DFT results

1. La4SiSe2S in P2/m: r²SCAN (1/ρ)(dρ/dT) at 300 K 0.36 % per K, specific electrical resistance at 77 K 4.4 μΩ cm, lowest 8 nm nanowire resistivity among the three axes at 300 K 49 μΩ cm, current-weighted MFP at 300 K 8.5 nm, Drude lifetime τ_D at T = 300 K 13 fs, electron thermal conductivity k_e at 300 K (WF law) 28 W m-1 K-1
2. Cu2ThSi2 in I4/mmm: PBEsol+SOC (1/ρ)(dρ/dT) at 300 K 0.37 % per K, specific electrical resistance at 77 K 3.6 μΩ cm, lowest 8 nm nanowire resistivity among the three axes at 300 K 42 μΩ cm, current-weighted MFP at 300 K 11 nm, Drude lifetime τ_D at T = 300 K 17 fs, electron thermal conductivity k_e at 300 K (WF law) 33 W m-1 K-1
3. IrNdSi3 in I4mm: r²SCAN (1/ρ)(dρ/dT) at 300 K 0.39 % per K, specific electrical resistance at 77 K 3.5 μΩ cm, lowest 8 nm nanowire resistivity among the three axes at 300 K 49 μΩ cm, current-weighted MFP at 300 K 7.8 nm, Drude lifetime τ_D at T = 300 K 11 fs, electron thermal conductivity k_e at 300 K (WF law) 26 W m-1 K-1
4. In2PdSr in Cmcm: r²SCAN (1/ρ)(dρ/dT) at 300 K 0.34 % per K, specific electrical resistance at 77 K 4.5 μΩ cm, lowest 8 nm nanowire resistivity among the three axes at 300 K 32 μΩ cm, current-weighted MFP at 300 K 9.2 nm, Drude lifetime τ_D at T = 300 K 12 fs, electron thermal conductivity k_e at 300 K (WF law) 34 W m-1 K-1
5. Ru3Ta in P-6m2: r²SCAN (1/ρ)(dρ/dT) at 300 K 0.36 % per K, specific electrical resistance at 77 K 3.9 μΩ cm, lowest 8 nm nanowire resistivity among the three axes at 300 K 24 μΩ cm, current-weighted MFP at 300 K 3.9 nm, Drude lifetime τ_D at T = 300 K 5.5 fs, electron thermal conductivity k_e at 300 K (WF law) 32 W m-1 K-1
6. PtRhMg4Si2 in P-6m2: PBEsol+SOC (1/ρ)(dρ/dT) at 300 K 0.39 % per K, specific electrical resistance at 77 K 1.0 μΩ cm, lowest 8 nm nanowire resistivity among the three axes at 300 K 15 μΩ cm, current-weighted MFP at 300 K 24 nm, Drude lifetime τ_D at T = 300 K 27 fs, electron thermal conductivity k_e at 300 K (WF law) 91 W m-1 K-1
7. Ti2HfN in Cmmm: PBEsol+SOC (1/ρ)(dρ/dT) at 300 K 0.42 % per K, specific electrical resistance at 77 K 2.0 μΩ cm, lowest 8 nm nanowire resistivity among the three axes at 300 K 30 μΩ cm, current-weighted MFP at 300 K 10 nm, Drude lifetime τ_D at T = 300 K 21 fs, electron thermal conductivity k_e at 300 K (WF law) 39 W m-1 K-1
8. ε-hafnium dihydride in I4/mmm: PBEsol+SOC (1/ρ)(dρ/dT) at 300 K 0.39 % per K, specific electrical resistance at 77 K 2.8 μΩ cm, lowest 8 nm nanowire resistivity among the three axes at 300 K 38 μΩ cm, current-weighted MFP at 300 K 17 nm, Drude lifetime τ_D at T = 300 K 27 fs, electron thermal conductivity k_e at 300 K (WF law) 50 W m-1 K-1
9. NaCl-type scandium phosphide: r²SCAN (1/ρ)(dρ/dT) at 300 K 0.43 % per K, specific electrical resistance at 77 K 0.90 μΩ cm, lowest 8 nm nanowire resistivity among the three axes at 300 K 62 μΩ cm, current-weighted MFP at 300 K 33 nm, Drude lifetime τ_D at T = 300 K 43 fs, electron thermal conductivity k_e at 300 K (WF law) 47 W m-1 K-1
10. Zn2Pd7Ca3 in R-3m: r²SCAN (1/ρ)(dρ/dT) at 300 K 0.35 % per K, specific electrical resistance at 77 K 3.2 μΩ cm, lowest 8 nm nanowire resistivity among the three axes at 300 K 39 μΩ cm, current-weighted MFP at 300 K 13 nm, Drude lifetime τ_D at T = 300 K 24 fs, electron thermal conductivity k_e at 300 K (WF law) 42 W m-1 K-1
11. L21 InZrCu2: r²SCAN (1/ρ)(dρ/dT) at 300 K 0.35 % per K, specific electrical resistance at 77 K 2.9 μΩ cm, lowest 8 nm nanowire resistivity among the three axes at 300 K 27 μΩ cm, current-weighted MFP at 300 K 8.7 nm, Drude lifetime τ_D at T = 300 K 12 fs, electron thermal conductivity k_e at 300 K (WF law) 48 W m-1 K-1
12. Au2Sr in Imma: r²SCAN (1/ρ)(dρ/dT) at 300 K 0.34 % per K, specific electrical resistance at 77 K 3.6 μΩ cm, lowest 8 nm nanowire resistivity among the three axes at 300 K 27 μΩ cm, current-weighted MFP at 300 K 13 nm, Drude lifetime τ_D at T = 300 K 14 fs, electron thermal conductivity k_e at 300 K (WF law) 47 W m-1 K-1